* MnZn4S5 in P3m1, -0.8% biaxial strain in the (11-20) plane: DFT (PBE) orientationally averaged effective hole mass (harmonic average) 0.668 m_e, highest spin magnetic moment among all atomic sites 4.290 μB, energy relative to the unstrained structure 1.033 meV per atom, average in-plane normal stress (+ tensile, − compressive) -0.942 GPa